Computed values

Within r2SCAN+rVV10, Ti(NMe2)4 adsorbed on bare Ge(100), with buckled dimers (p(2×2)) (coverage 0.78 per nm², intact) is found to have a shortest adsorbate–surface Ti–Ge distance of 2.82 angstrom, a shortest adsorbate–surface N–Ge distance of 2.01 angstrom, a maximum change in Ti–N bond length upon adsorption of 0.341 angstrom, a maximum change in C–N bond length upon adsorption of 0.036 angstrom and a maximum change in C–H bond length upon adsorption of -0.012 angstrom.